When a vacant O site with 2 N occupying 2 adjacent O sites, near the amorphous Al₂O₃/amorphous InGaZnO₄ interface (0.6 Å into the amorphous Al2O3 from interface 1) is calculated with r2SCAN (remark: one site in one model; a lower structure may be missing; a nearby site is lower; a lower state of another sort isn't counted; the defect moves or rebonds away from this site; includes a wider rearrangement of the stack; not checked against measurements), the passivation reaction energy (negative if exothermic) exchanging atoms with N₂ molecules and O₂ molecules, Fermi level at mid-gap of amorphous InGaZnO₄ is 9.21 eV.
We ran r2SCAN on a vacant O site with 2 N occupying 2 adjacent O sites, near the amorphous Al₂O₃/amorphous InGa₃Zn₂O₈ interface (0.3 Å into the amorphous InGa3Zn2O8 from interface 1) (remark: one site in one model; includes a wider rearrangement of the stack; a lower structure may be missing; the defect moves or rebonds away from this site; not checked against measurements) and found that its passivation reaction energy (negative if exothermic) exchanging atoms with N₂ molecules and O₂ molecules, Fermi level at mid-gap of amorphous InGa₃Zn₂O₈ is 8.21 eV.
When the oxygen vacancy with adjacent nitrogen substitution (2 N for 2 O) close to the interface of amorphous SiO₂ on amorphous InGaZnO₄ (model 2) (1.3 Å into the amorphous InGaZnO4 from interface 2) is calculated with HISS (remark: one site in one model; a lower structure may be missing; a nearby site is lower; a lower state of another sort isn't counted; the defect moves or rebonds away from this site; includes a wider rearrangement of the stack; an unsure charge correction; not checked against measurements), the passivation reaction energy (negative if exothermic) exchanging atoms with N₂ molecules and O₂ molecules, Fermi level at mid-gap of amorphous InGaZnO₄ is 8.58 eV.
We ran HSE06 on an O vacancy with 2 N in place of 2 O beside it near the interface of amorphous HfO2 on amorphous InGa3Zn2O8 (0.2 Å into the amorphous HfO2 from interface 1) (remark: one site in one model; includes a wider rearrangement of the stack; a lower structure may be missing; the defect moves or rebonds away from this site; not checked against measurements) and found that its passivation reaction energy (negative if exothermic) exchanging atoms with N₂ molecules and O₂ molecules, Fermi level at mid-gap of amorphous InGa₃Zn₂O₈ is 7.10 eV.
When a vacant O site with 2 N occupying 2 adjacent O sites, near the amorphous HfO₂/amorphous In₃GaZn₂O₈ interface (0.5 Å into the amorphous In3GaZn2O8 from interface 1) is calculated with HSE06 (remark: one site in one model; a lower structure may be missing; the defect moves or rebonds away from this site; a nearby site is lower; a lower state of another sort isn't counted; not checked against measurements), the passivation reaction energy (negative if exothermic) exchanging atoms with N₂ molecules and O₂ molecules, Fermi level at mid-gap of amorphous In₃GaZn₂O₈ is 5.47 eV.
When a vacant O site with 2 N occupying 2 adjacent O sites, near the amorphous HfO₂/amorphous In₂O₃ interface (5.4 Å into the amorphous HfO2 from interface 1) is calculated with HISS (remark: one site in one model; a nearby site is lower; a lower state of another sort isn't counted; a lower structure may be missing; the defect moves or rebonds away from this site; includes a wider rearrangement of the stack; an unsure charge correction; not checked against measurements), the passivation reaction energy (negative if exothermic) exchanging atoms with N₂ molecules and O₂ molecules, Fermi level at mid-gap of amorphous In₂O₃ is 4.51 eV.